Computed values

[r2SCAN+D3(BJ)-ATM] NaBiSn2O6 [Imm2]: average volume per atom = 13 A^3/atom